Within r²SCAN+rVV10, Ba₂Na₂TeF₄ (Cmmm) is found to have a theoretical lowest direct bandgap of 3.21 eV.